DFT results

[optB88-vdW//r²SCAN+rVV10] amorphous HfO2 with 6.7 OH per 100 Å² of surface, (cyclopentadienyl)tris(dimethylamido)zirconium adsorbed on a full inhibitor layer of butanethiol (bound by BuSH + OH* → C4H9S* + H2O; 3.3 per nm²), 1.19 nm² surface unit cell (remark: not checked against measurements; one patch of a glass that a learned potential made): molecular ΔE_ads (negative for binding) = -1.10 eV
[r²SCAN+rVV10] bare ruthenium(0001), reaction Co(CO)3(NO) → Co(CO)3* + NO* at a full inhibitor layer of (dimethylamino)trimethylsilane (bound by SiMe3(NMe2) → SiC5H14N* + ½ H2; 1.9 per nm²), 1.57 nm² surface unit cell (remark: not checked against measurements; the inhibitors move aside, over an unknown barrier): ΔE, separated reactants → adsorbed products = -3.66 eV
[transition-state theory on optB88-vdW//r²SCAN+rVV10] bare copper(111), (tert-butylimido)tris(dimethylamido)tantalum adsorbed on a full inhibitor layer of butanethiol (bound by BuSH → C4H9S* + ½ H2; 6.1 per nm²), less one molecule per cell,, 1.48 nm² surface unit cell (remark: not checked against measurements; with estimated vibrations): 150 °C rate constant for desorption as the intact molecule, as log10(k/s⁻¹) = 10.0, 250 °C rate constant for desorption as the intact molecule, as log10(k/s⁻¹) = 11.9, 350 °C rate constant for desorption as the intact molecule, as log10(k/s⁻¹) = 13.1
[rev-vdW-DF2//r²SCAN+rVV10] bare TiN(100), reaction MoO2Cl2 → MoO2Cl2* (between the inhibitors) at a full inhibitor layer of 2,2,6,6-tetramethyl-3,5-heptanedione (enol) (bound by Hthd → C11H19O2* + ½ H2; 1.7 per nm²), 1.78 nm² cell (remark: not checked against measurements; its electronic state is in doubt; the top may be a constrained point on the way into the layer): TS energy relative to separated reactants = -0.79 eV
[transition-state theory on HSE06-D3(BJ)//r²SCAN+rVV10] amorphous SiO2 with 4.1 OH per 100 Å² of surface, reaction C7H5O2* + H* → PhCOOH at a full inhibitor layer of benzoic acid (bound by PhCOOH + OH* → C7H5O2* + H2O; 3.4 per nm²), 1.45 nm² surface unit cell (remark: r2SCAN+rVV10 missed its lab check on layers' densities and losses; one patch of a glass that a learned potential made; the slab has a lower form; with estimated vibrations): Arrhenius activation energy for product desorption into the gas phase at 250 °C = 0.78 eV, decadic logarithm of the rate constant for release of the gaseous product from the surface in s⁻¹ at 250 °C = 9.8
[transition-state theory on optB88-vdW//r²SCAN+rVV10 (no better than guessing on published processes)] (2×1)-reconstructed Si(100) with each dimer atom capped by a single Cl compared with amorphous SiO2 bearing 4.1 OH/nm², initial uptake of tricarbonyl(trimethylenemethane)ruthenium with no inhibitor, precursor partial pressure 10 Pa (remark: r2SCAN+rVV10 missed its lab check on sticking probabilities; first steps on ideal surfaces, not a film's selectivity; one patch of a glass that a learned potential made; the limits are for a further step that takes 1 s or no time; the reference surface relaxed to a lower form; the slab has a lower form; this approach missed its lab check on selectivity): lower-bound log10 uptake selectivity (rate on Cl-terminated Si over rate on SiO2) at 250 °C = -11.2, lower-bound log10 uptake selectivity (rate on Cl-terminated Si over rate on SiO2) at 350 °C = -8.9, upper bound on log10 of the ratio of the uptake rate on Cl-terminated Si to that on SiO2 at 250 °C = -8.9, upper bound on log10 of the ratio of the uptake rate on Cl-terminated Si to that on SiO2 at 350 °C = -5.0
[r²SCAN+rVV10] (110) face of tungsten with a half monolayer of atomic oxygen adsorbed in threefold hollow positions (2×1 periodicity), MoCl5 adsorbed on a full inhibitor layer of aniline (bound by aniline → C6H6N* + ½ H2; 3.5 per nm²), less one molecule per cell,, 1.70 nm² surface unit cell (remark: not checked against measurements): molecular ΔE_ads (negative for binding) = -2.49 eV
[transition-state theory on r²SCAN+rVV10] (2×1)-reconstructed Si(100) with each dimer capped by one NH2 and one H (NH2 groups all on the same side of the row), reaction N-H* + Hf(MeCp)2Me(OMe) → N-Hf(MeCp)2(OMe)* + CH4 (Hf(MeCp)2Me(OMe) = methoxo(methyl)bis(methylcyclopentadienyl)hafnium), lateral cell area 1.18 nm², under 10 Pa of gas (remark: this method missed its lab check on sticking probabilities; crowded by its periodic images): Arrhenius activation energy for reaction from the adsorbed state (250 °C) = 1.01 eV, log10 A (s⁻¹), reaction from the adsorbed state, 250 °C = 11.5, log k (base 10, k in s⁻¹) for the surface reaction from the adsorbed state at 250 °C = 1.7